First-principles data

crystal; case; theory; remark; core-level Ga 2p3/2 binding-energy shift (relative to the substrate's own line) [eV]
clean β-Ga2O3(010) surface; "surface Ga atom (bonded to 5 O; 1.7 Å below the adsorbate-free surface's top heavy atom) beside reacted SiHMe3 (split into C3H9Si (on O) and H (on Ga)), θ = 0.73 nm⁻²"; HSE06 ΔSCF on r2SCAN+rVV10 geometries; "its lab check passed, but had no case like this; the surface is metastable, as it has a lower form; other products may be lower"; 0.05